| Formula | Case | Functional | Remark | Hf-Si distance at the transition state (a bond that the reaction forms) [Å] | C-Si distance at the transition state (a bond that the reaction forms) [Å] | Hf-C distance at the transition state (a bond that the reaction breaks) [Å] | Si-Si distance at the transition state (a bond that the reaction breaks) [Å] | Lower bound on the transition state's imaginary frequency [cm-1] |
|---|---|---|---|---|---|---|---|---|
| silicon (100) surface, 2×1 dimer reconstruction, with one hydrogen atom on each dimer atom | reaction Hf(MeCp)2Me2 → Hf(MeCp)2Me* + Me* (opening one of the surface's Si-Si bonds; Hf(MeCp)2Me2 = dimethylbis(methylcyclopentadienyl)hafnium), 1.18 nm² cell | r2SCAN+rVV10 | a structure isn't fully relaxed; crowded by its periodic images | 4.12 | 2.09 | 2.52 | 2.63 | 45 |